Computed values

When TS2 (Ge–Si bond cleavage, SiGe model cluster Ge(OH)3-SiH3, aqueous HF + H3O⁺ etchant) (3 further explicit waters, etchant at 1 mol/L, its parts already together, associative path; at this point: Ge-Si breaks and 3 H transfers) is calculated with ωB97M-V/SMD//B3LYP-D4, the Ge-Si Wiberg bond order (bond to the leaving group) is 0.12, the intrinsic atomic orbital charge on the central Ge is 1.82 e and the intrinsic atomic orbital charge on the leaving Si is -0.23 e.